Q: What does r²SCAN give for YbSbO₄ (#2)?
A: The volume is 12 A^3/atom.

Task: estimate the r2SCAN+U result for Bi₂AlCrO₆ (#146).
Answer: m* of holes parallel to the (001) plane 2.7 m_e and effective mass of holes in the c direction 46 m_e

Task: estimate the r2SCAN+rVV10 result for Sc5PTe5 (C2/m).
Answer: imaginary part of the interband dielectric function at 0.5 eV 3.5, imaginary part of the interband dielectric function at 0.75 eV 4.7, imaginary part of the interband dielectric function at 1 eV 7.9, imaginary part of the interband dielectric function at 1.25 eV 5.6, imaginary part of the interband dielectric function at 1.5 eV 4.7 and imaginary part of the interband dielectric function at 2 eV 6.8

Q: What does r²SCAN give for strontium peroxide (#15)?
A: The mean Bader atomic volume of strontium is 16.4 Å^3 and the mean Bader atomic volume of oxygen is 13.8 Å^3.